NbTeSe4 (space group C2/c, No. 15); HISS; computed bandgap energy 0.00 eV
Sn2GeSi (space group C2, No. 5); GFN1-xTB (tight binding) (remark: without LO-TO splitting); highest optical phonon frequency at Γ 456 cm^-1